formula	space group	system	method	remark	calculated E_gap [eV]	experiment
PtS2	P-3m1	under uniaxial strain of -0.5% in the [11-20] direction	LDA (VWN)	-	0.0	unstrained PtS2 (P-3m1): band gap = 0.95 eV
ZnSiN2	R3m	-	HSE06@PBE	-	2.2	-
SnSi7C8	Cm	-	DFT-PBEsol	-	0.9	-
LuGa2AlO6	R3	-	HSE06@PBE	-	5.3	-
Ru2RhCo	P2/m	+2.25% shear strain between [100] and [010]	DFT-PBE	-	0.0	-
HfV	R-3m	-	DFT-PBEsol	-	0.0	-
Li2AgAlN2	Pmn2_1	pressure: 6 GPa	PBE0@PBE	-	2.0	-
GaScO3	P3m1	-	GW (G0W0 from PBE)	-	3.2	-
YLuSi2O7	C2	biaxial ε∥ = -1.6%, (001) plane	HSE06@PBE	-	6.7	-
β-Ge3N4	P63/m	-1.5% biaxial strain in the (0001) plane, other dimensions held	revTPSS	-	2.2	-
WO3	P-42_1m	-	BLYP	-	1.1	WO3 (P21/c): band gap = 2.7 eV (n-type)
W3MoS4Se4	Pmm2	pressure: 0.5 GPa	WC	-	0.7	-
CuNbO3	R-3c	-	mBJ	-	0.2	CuNbO3 (monoclinic, C2/m): band gap = 2.0 eV
ferroelectric NaNO2	-	biaxial ε∥ = -1.2%, (100) plane	GW (G0W0 from PBE)	-	6.5	unstrained NaNO2 (Imm2): optical gap = 3.14 eV (293 K)
KScTi2O6	Amm2	-	TPSS	-	2.5	-
TiSnO4	Pnc2	-2.4% uniaxial strain along [010]	GW (G0W0 from PBEsol)	-	4.2	-
TiZrS4	P-6m2	on the lattice of TiMoS4	PBE+rVV10L	-	0.0	-
NaYIr5Cu5	Cmm2	-	DFT-r2SCAN	-	0.0	-
cubic Cs2AgInCl6	-	-	HSE06@PBE	-	2.3	-
SnZnO2	Pm	at 4 GPa	DFT (LDA)	-	0.0	-
FeTe2	P6_3/mmc	-	rev-vdW-DF2	-	0.0	FeTe2 (marcasite, Pnnm): band gap = 0.92 eV (polycrystal, thermal gap, from data above 600 K)
Cu4OS	P-43m	under uniaxial strain of +1% in the [111] direction	DFT-PBE	-	1.2	-
SiGe	Ama2	-	GFN1-xTB (tight binding)	-	0.2	Si0.5Ge0.5 (alloy, amorphous): optical gap = 1.43 eV (film, hydrogenated a-Si,Ge:H, about 50 at.% Ge, magnetron sputtered, Tauc plot)
trigonal Te	-	-	DFT-r2SCAN	doubtful: it relaxed to a cell whose proportions differ from the given one's by over 8%	0.6	band gap = 0.33 eV (298 K)